First-principles data

We ran r2SCAN+U fit to orders, mean field on La₂CrO₂I₄ (P2₁/m) (transition: Néel) and found that its T_N^MF (total-energy mapping) is 72 K. When MnFe2O2F4 (P42/mnm) (transition: Néel) is calculated with r2SCAN+U fit to orders, the T_N^MF (total-energy mapping) is 602 K, the Curie-Weiss temperature from energy mapping is -711 K, the magnon bandwidth from energy mapping is 71 meV and the magnon velocity from energy mapping is 18.6 km s⁻¹.